Calculated properties

[PET-MAD-S 1.6 (machine-learned potential)] ordered Ga₀.₅Al₀.₅N in P3m1, #156, -1% uniaxial strain parallel to [112̄0]: strain energy = 1.025 meV/atom, longitudinal stress in uniaxial tension (+) or compression (−) = -3.125 GPa
[DFT-PBEsol] YSc4N5 in Immm, +0.8% biaxial strain in the (001) plane: strain energy = 1.985 meV/atom, average in-plane normal stress (+ tensile, − compressive) = 3.546 GPa
[PET-OMAD-S (machine-learned potential)] pyrochlore La2Ti2O7 in Fd-3m, +3% biaxial strain in the (001) plane: strain energy = 12.65 meV/atom, average in-plane normal stress (+ tensile, − compressive) = 4.634 GPa
[GFN1-xTB (tight binding)] GeSi₂N₄ in Imma, #74, +0.8% (001) biaxial strain: strain energy = 1.591 meV/atom, average in-plane normal stress (+ tensile, − compressive) = 3.333 GPa
[DFT (r2SCAN)] Bi₃SbSe₃Te₃ in Cm, #8, +3% (001) biaxial strain: strain energy = 6.945 meV/atom, average in-plane normal stress (+ tensile, − compressive) = 1.083 GPa
[SevenNet-l3i5 (machine-learned potential)] SnCdCu₂Te₂S₂ in Fmm2, #42, +1% (001) biaxial strain: strain energy = 0.753 meV/atom, average in-plane normal stress (+ tensile, − compressive) = 0.463 GPa
[SevenNet-0 (machine-learned potential)] PdPtGe₂ in Pmn2₁, #31, +1% uniaxial strain parallel to [100]: strain energy = 0.195 meV/atom, longitudinal stress in uniaxial tension (+) or compression (−) = 0.369 GPa
[hybrid DFT (HSE06)] NaLiS2 in P63/mmc, +2.25% biaxial strain in the (0001) plane, other dimensions held (remark: doubtful: it includes the strain energy of another functional's geometry): strain energy = 7.251 meV/atom
[PET-OMat-S (machine-learned potential)] Cs4ZnCl6 in Im-3m, +3% uniaxial strain along [001], other dimensions held: strain energy = 1.823 meV/atom, longitudinal stress in uniaxial tension (+) or compression (−) = 0.443 GPa
[DFT (LDA)] ordered Zr₀.₅Ti₀.₅S₂ in P3̄m1, #164, biaxially strained by +3% in the (0001) plane, cell otherwise fixed: strain energy = 17.06 meV/atom, average in-plane normal stress (+ tensile, − compressive) = 4.617 GPa
[DFT-PBEsol] cubic perovskite BaLiF₃, sheared by +3% between the [110] and [001] axes: strain energy = 1.719 meV/atom, tangential stress = 1.473 GPa
[r2SCAN+D3(BJ)-ATM+SOC] Bi₂Te₃ in R3̄m, #166, -1.6% (0001) biaxial strain: strain energy = 3.557 meV/atom, average in-plane normal stress (+ tensile, − compressive) = -1.035 GPa
[MEAM (force field)] rock-salt TiN in Fm-3m, +1.5% biaxial strain in the (110) plane: strain energy = 7.881 meV/atom, average in-plane normal stress (+ tensile, − compressive) = 8.593 GPa
[PET-OMat-S (machine-learned potential)] Co₄Mn₂GeSb in R3̄m, #166, biaxially strained by -3% in the (0001) plane, cell otherwise fixed: strain energy = 32.20 meV/atom, average in-plane normal stress (+ tensile, − compressive) = -14.66 GPa
[CHGNet 0.3.0 (machine-learned potential)] beta-SrSi₂, uniaxial strain ∥ [001]: +2.4%, transverse dimensions constant: strain energy = 3.339 meV/atom, longitudinal stress in uniaxial tension (+) or compression (−) = 1.952 GPa
[MACE-MPA-0 (machine-learned potential)] Ga₂BAs₃ in P3m1, #156, +2% (0001) biaxial strain: strain energy = 7.536 meV/atom, average in-plane normal stress (+ tensile, − compressive) = 2.881 GPa
[DFT-PBEsol] SnAgCa₂ in Amm2, #38, -0.8% uniaxial strain parallel to [001] (remark: doubtful): strain energy = 0.443 meV/atom
[DFT-PBEsol] K3TaNb2O9 in Cm, -2% biaxial strain in the (100) plane: strain energy = 11.30 meV/atom, average in-plane normal stress (+ tensile, − compressive) = -7.315 GPa
[SevenNet-l3i5 (machine-learned potential)] Ni₂Co₃Si₁₀ in Immm, #71, -2% (100) biaxial strain: strain energy = 6.823 meV/atom, average in-plane normal stress (+ tensile, − compressive) = -4.423 GPa
[DFT-PBE] ZrSiS in P4/nmm, #129, +2.4% (001) biaxial strain: strain energy = 16.27 meV/atom, average in-plane normal stress (+ tensile, − compressive) = 6.155 GPa
[MACE-MPA-0 (machine-learned potential)] AgLiClBr in P4/mmm, #123, biaxially strained by +2.4% in the (100) plane, cell otherwise fixed: strain energy = 5.383 meV/atom, average in-plane normal stress (+ tensile, − compressive) = 1.541 GPa
[DFT-PBE] Cd2Hg2S2TeSe in Pm, +2.4% uniaxial strain along [001]: strain energy = 2.108 meV/atom, longitudinal stress in uniaxial tension (+) or compression (−) = 1.008 GPa
[DFT (r2SCAN)] K₂PO₃F in Pnma, #62, -1.2% uniaxial strain parallel to [100]: strain energy = 0.562 meV/atom, longitudinal stress in uniaxial tension (+) or compression (−) = -0.632 GPa
[DFT-PBE] TaAlO₄ in C2/m, #12, +0.75% (001) biaxial strain: strain energy = 1.391 meV/atom, average in-plane normal stress (+ tensile, − compressive) = 2.725 GPa
[MACE-MPA-0 (machine-learned potential)] CoTiGe in P6̄2m, #189, +0.8% (0001) biaxial strain: strain energy = 0.970 meV/atom, average in-plane normal stress (+ tensile, − compressive) = 1.377 GPa
[DFT (LDA)] Al3AsSb2 in P3m1, +3% biaxial strain in the (11-20) plane: strain energy = 18.39 meV/atom, average in-plane normal stress (+ tensile, − compressive) = 3.609 GPa
[SevenNet-0 (machine-learned potential)] FeNi₃ in R3̄m, #166, -2% (0001) biaxial strain: strain energy = 6.274 meV/atom, average in-plane normal stress (+ tensile, − compressive) = -4.902 GPa
[DFT-PBEsol] zincblende HgSe in F4̄3m, #216, +0.75% (001) biaxial strain: strain energy = 0.312 meV/atom, average in-plane normal stress (+ tensile, − compressive) = 0.255 GPa
[CHGNet 0.3.0 (machine-learned potential)] Ag4Cu3Al in Pmm2, +1% biaxial strain in the (100) plane: strain energy = 1.077 meV/atom, average in-plane normal stress (+ tensile, − compressive) = 1.122 GPa
[MEAM (force field)] MnCoNi6 in P4/mmm, +1% uniaxial strain along [001]: strain energy = 0.498 meV/atom, longitudinal stress in uniaxial tension (+) or compression (−) = 1.438 GPa
[PET-OMAD-S (machine-learned potential)] V₂TaCN₂ in Amm2, #38, -1.6% (001) biaxial strain: strain energy = 10.32 meV/atom, average in-plane normal stress (+ tensile, − compressive) = -11.89 GPa
[DFT-PBE] ordered In₀.₇₅Al₀.₂₅P₀.₅Sb₀.₅ in R3m, #160, +1% uniaxial strain parallel to [112̄0]: strain energy = 0.447 meV/atom, longitudinal stress in uniaxial tension (+) or compression (−) = 0.553 GPa